Computed values

compound  system  method  remark  result
clean Ru(0001) surface  C atom (bonded to 2 H and 2 C; one of 2 alike) of intact adsorbed BuNH2, adsorbate coverage of 0.99 per nm²  PBEsol ΔSCF on r²SCAN+rVV10 geometries  its lab check passed, but had no case like this  core-level C 1s binding energy (from the Fermi level, calibrated to one measured line) 284.72 eV
gaseous Hf(N(CH3)2)3(SiH3)  -  ωB97X-D3(BJ)  -  dipole moment 3.85 D
polar orthorhombic (Pca21) Hf0.5Zr0.5O2 with Sr on 3.12% of the cation sites and compensating vacancies on 1.56% of the O sites  (001) film at 0% biaxial strain, one quasi-random Zr16Hf15SrO63 cell  r²SCAN+rVV10  -  effective coordination number of O 3.4; mean bond length of O 2.137 Å
amorphous Ga-Zn-O with Ga:Zn = 1:1  Zn atom (neighbours O at 1.88, 1.98, 1.99 and 2.05 Å; nearest metal Zn at 2.83 Å; 4.65 Å from the defect) at an O vacancy (charge +1; the missing O was bonded to 1 Ga and 3 Zn; nearest metals Zn at 1.6 Å, Zn at 1.7 Å, Zn at 2.4 Å, Ga at 3.1 Å and Ga at 3.3 Å)  LAK on r²SCAN geometries  a learned potential made the glass; this form is never the stable one in HSE06  net s spin on the atom (in its PAW sphere) 0.002 electrons; net p spin on the atom (in its PAW sphere) 0.002 electrons; net d spin on the atom (in its PAW sphere) 0.001 electrons